Computed values

Calculations on hexagonal NiSb with PBEsol yield a resistivity times mean free path, ρλ (mean over directions) of 9.689 10⁻¹⁶ Ω m², a resistivity times mean free path, ρλ (in the basal plane) of 9.429 10⁻¹⁶ Ω m², a resistivity times mean free path, ρλ (along c) of 10.25 10⁻¹⁶ Ω m², a Poisson's ratio (Hill average) of 0.309, a longitudinal speed of sound in a polycrystal of 4.805 km/s and a transverse speed of sound in a polycrystal of 2.524 km/s. With PBEsol, we obtain for HfWC in P3m1, #156 a resistivity times mean free path, ρλ (mean over directions) of 50.26 10⁻¹⁶ Ω m², a resistivity times mean free path, ρλ (in the basal plane) of 52.69 10⁻¹⁶ Ω m², a resistivity times mean free path, ρλ (along c) of 46.01 10⁻¹⁶ Ω m², a Poisson's ratio (Hill average) of 0.299, a longitudinal speed of sound in a polycrystal of 5.167 km/s and a transverse speed of sound in a polycrystal of 2.765 km/s.